At the CCSD(T) with measured sublimation enthalpies level, the reaction Mo(N(CH3)2)4(g) + 8/3 SiH4(g) → Mo(s) + 8/3 SiH3N(CH3)2(g) + 2/3 N2(g) + 8/3 CH4(g) shows a change in enthalpy on reaction, ΔH, at 298 K of -4.87 eV.
According to CCSD(T) with measured sublimation enthalpies, the reaction Ru(PhEt)(chd)(g) + 2 H2(g) → Ru(s) + C6H6(g) + 4 C2H4(g) (PhEt: ethylbenzene, chd: 1,3-cyclohexadiene) has a change in enthalpy on reaction, ΔH, at 298 K of 1.06 eV.
According to ωB97M(2) with measured sublimation enthalpies, the reaction Rh(CH2CHCH2)(CO)2(g) + 3/2 HCOOH(g) → Rh(s) + 3/2 CO2(g) + 3/2 C2H2(g) + 2 CO(g) + 5/2 H2(g) (remark: the same calculation in ωB97M-V missed its lab check) has a change in enthalpy on reaction, ΔH, at 298 K of 3.42 eV.